First-principles data

Within rMS-RPBEl, Cs2NiBr5 (P4/mmm) (remark: doubtful: it includes the strain energy of another functional's geometry) is found to have a formation energy from the elements of -1.07 eV atom⁻¹.

In experiments on unstrained Y2O3 (Ia-3), the band gap is 5.6 eV (approximate). Gd2S3-type Y2O3 (Pnma) (uniaxial [010] strain of -3%, laterally clamped) was studied in DFT-HSE06, where its computed energy gap equals 4.26 eV.